First-principles data

Q: What does Stillinger-Weber (force field) give for Cd2Zn3Te5 (space group R3m)?
A: The elastic constant C44 is 16.95 GPa, the Poisson's ratio (Hill average) is 0.317, the longitudinal speed of sound in a polycrystal is 3.651 km/s, the transverse speed of sound in a polycrystal is 1.891 km/s and the elastic Debye temperature is 201.8 K.